DFT results

Compound, Symmetry, Method, Enthalpy of mixing ΔH_mix from the P4/mcc end members Sr2GaTaO6 and Sr2AlTaO6 [meV per atom]
Sr4AlGaTa2O12, P4/m, PBEsol, 0.472